Simulation summary

TiHfBiLiO6 (R3, No. 146) was studied in DFT-LDA, where its effective mass of electrons equals 0.81 m_e.
Within r²SCAN, Bi incorporated on the Ge sublattice (Bi_Ge) (site 3 of 6) in Ta5Sc5Ge6 (Pm, No. 6) (16.7% Bi-doped) is found to have a cell length a of 7.910 Å, a lattice constant b of 5.488 Å, a unit-cell edge length c of 7.900 Å, a mean dopant–neighbour distance over the 11 closest atoms of 2.960 Å and a volume change per atom of 3.849 %.
Within GGA-PBE, Bi incorporated on the S sublattice (Bi_S) in Ag4SSe (Amm2, No. 38) (1/4 substitution) is found to have an energy of substitution of 1.3 eV.
A (11-20)-oriented surface of SnNaP (P6_3mc, No. 186) (7.9-Å-thick slab) was studied in GGA-PBE, where its EA equals 2.8 eV.
Within r2SCAN+rVV10, a (11-20)-oriented surface of Al2GaSb3 (P3m1, No. 156) (4.3-Å-thick slab) is found to have an IP of 5.2 eV.
A neutral Se-on-W antisite defect (Se_W) in WNbSe4 (P-6m2, No. 187) (24-atom supercell) was studied in DFT-LDA, where its density of states N(E) averaged over approximately E_F ± 0.4 eV equals 0.542 states/eV per atom.
Within GGA-PBE, Zn3HgS4 (Cm, No. 8) is found to have a formation energy from the elements of -0.6 eV atom⁻¹.
The neutral Ti self-interstitial (Ti_i) in B27 titanium monosilicide (32-atom supercell) was studied in GGA-PBE, where its density of states N(E) averaged over approximately E_F ± 0.4 eV equals 0.526 states/eV per atom.
A (010)-oriented surface of BiSbSTe2 (Pm, No. 6) (14.7-Å-thick slab) was studied in PBE0@PBE, where its EA equals 3.9 eV.
Within DFT-LDA, N incorporated on the C sublattice (N_C) (next to 2 Si and 2 Sn) in Sn4Si4C5Ge3 (Pm, No. 6) (1/10 substitution) is found to have a density of states N(E) averaged over approximately E_F ± 0.4 eV of 0.140 states/eV per atom.
A nanosheet of GaInS2 (R3m, No. 160) (4-layer stack) was studied in HSE06@PBE, where its calculated E_g^dir equals 1.590 eV.
A (11-20)-oriented surface of Zn2CdTe3 (P3m1, No. 156) (4.3-Å-thick slab) was studied in PBE0@PBE, where its calculated E_g^dir equals 3.777 eV.
Te substituting for Cl in a sheet of PbCl2 (7.14% Te) was studied in RPBE (remark: doubtful), where its work function Φ equals 6.4 eV.
Within HSE06@PBE, neutral H at an interstitial site (H_i) in lanthanum yttrium oxide (P1, No. 1) (30-atom supercell) is found to have a calculated widest band gap in the vicinity of the Fermi level of 4.154 eV, a calculated E_LUMO − E_HOMO of 0.803 eV, a net μ_spin per cell of 1 μ_B and a largest atomic spin magnetic moment of 0.050 μ_B.
A neutral Sn-on-Si antisite defect (Sn_Si) in SnSi4C5 (I-4, No. 82) (30-atom supercell) was studied in HSE, where its calculated widest band gap in the vicinity of the Fermi level equals 2.417 eV and its calculated E_LUMO − E_HOMO equals 2.417 eV.
Sn incorporated on the Sb sublattice (Sn_Sb) in ScGe2SbTe5 (P3m1, No. 156) (1/4 substitution) was studied in rev-vdW-DF2 (remark: doubtful), where its energy of substitution equals -0.3 eV.
A (110)-oriented surface of monoclinic trinickel tetraselenide (3.5-Å-thick slab) was studied in MACE-MPA-0 (machine-learned potential), where its surface energy σ equals 0.4 J m-2.
A (010)-oriented surface of Sc2YLaO6 (Cm, No. 8) (3.5-Å-thick slab) was studied in GGA-PBEsol, where its IP equals 5.2 eV.
Within r²SCAN, the (11-20) surface of AlB2P3 (P3m1) (6.8 Å film) is found to have an EA of 4.6 eV.
Ga incorporated on the Si sublattice (Ga_Si) in AlY2Si2 (Immm, No. 71) (6.25% Ga-doped) was studied in PW91, where its density of states N(E) averaged over approximately E_F ± 0.4 eV equals 0.463 states/eV per atom.
Ir incorporated on the Ru sublattice (Ir_Ru) in Al4NiCoRu2 (Cmmm, No. 65) (25% Ir-doped) was studied in r²SCAN, where its cell length a equals 5.913 Å, its lattice constant b equals 11.46 Å, its unit-cell edge length c equals 2.948 Å, its mean dopant–neighbour distance over the 14 closest atoms equals 2.713 Å and its volume change per atom equals 0.153 %.
Within GGA-PBE, HfZr4Nb2N7 (C2/m) is found to have a formation energy from the elements of -1.6 eV atom⁻¹.
A neutral Ga monovacancy (V_Ga) (next to 2 As and 2 P) in Al2Ga3P4As (Imm2, No. 44) (30-atom supercell) was studied in GGA-PBE, where its average outward breathing displacement of the defect's nearest neighbours equals -0.204 Å and its maximum host-atom displacement Δr_max equals 0.263 Å.
Sn2MgO5 (Cmcm, No. 63) was studied in GGA-PBEsol, where its cell volume per atom equals 13 Å^3/atom.